Computed values

| compound | case | method | remark | ¹⁷O quadrupolar coupling constant C_Q [MHz] |
|---|---|---|---|---|
| amorphous indium gallium zinc oxide with an atomic ratio of In:Ga:Zn = 1:1:2 | O atom (bonded to 1 Ga and 2 Zn at 1.80 to 1.99 Å), undefected host, quenched structure no. 8 | r2SCAN with semicore states | such values missed their lab check; a learned potential made the glass | -3.72 |
| amorphous In-Ga-Zn oxide (In:Ga:Zn = 2:1:3) | O atom (bonded to 4 Zn; 2.87 Å from the defect) at an O vacancy holding two H (charge +2; as one H on metal and a hydroxyl; the missing O was bonded to 1 Ga and 3 Zn; nearest metals Zn at 1.9 Å, Zn at 2.0 Å, Zn at 2.3 Å, Ga at 3.1 Å and Zn at 3.4 Å) | HSE06 on r2SCAN geometries | such values missed their lab check; a learned potential made the glass | 2.90 |